Simulation summary

At the DFT (PBEsol) level, PtAu (P-6m2) (-1% uniaxial strain along [0001]) shows a cell volume per atom of 15.9 Å^3/atom.
According to GW (G₀W₀@LDA), K2Te (Fm-3m) has a computed E$_{g}$ of 3.54 eV.
According to DFT (PBE), C3 Nb2 Ta1 (Immm) has a ΔH$_{f}$ of -0.65 eV per atom.
According to r2SCAN+D3(BJ), demicheleite-(Cl) (BiSCl) (at 1.5 GPa) has a computed minimum direct band gap of 2.178 eV. Experiment gives BiSCl (SbSI type, Pnma) at ambient pressure a band gap of 1.89 eV.
According to HSE06@PBE, a sheet of Mo3WS8 (+0.8% biaxial strain in its plane) has a computed minimum direct band gap of 2.089 eV.
According to DFT (PBEsol), ZrVN2 (P-6m2) (remark: doubtful) has an average Fermi velocity of 3.107 10⁵ m/s.
At the DFT (PBEsol) level, Ni (P6$_{3}$/mmc) (remark: without LO-TO splitting) shows a highest phonon wavenumber at q = 0 (without LO–TO splitting) of 311 cm^-1.
At the DFT (PBE) level, beta-Si$_{3}$N$_{4}$ (P6$_{3}$/m) (initialized in the P63 phase) shows a total energy with respect to the P31c structure of -0.26 meV per atom.
At the PET-OMAD-S (machine-learned potential) level, C2 Ta1 V1 W1 (R3m) (remark: without LO-TO splitting) shows a highest phonon wavenumber at q = 0 (without LO–TO splitting) of 703 cm^-1.
At the DFT (PBE) level, C5 Ge1 Si4 (Cm) (at 4 GPa) shows an a of 10.33 Å, a lattice constant b of 3.115 Å, a c-axis lattice parameter of 7.629 Å, a ρ of 3.810 g/cm^3, a mean distance to the closest neighbouring atom of 1.892 Å and a minimum first-shell distance around Si of 1.876 Å.
At the AM05 level, Nb1 Ta1 (Cmmm) shows a N(E) within ~0.2 eV of E$_{F}$ of 1.339 states/eV per atom and an average Fermi velocity of 5.586 10⁵ m/s.
At the HSE06 hybrid DFT level, a sheet of TiSnS4 (on the lattice of ZrSnS4) shows an electron affinity of 6.15 eV.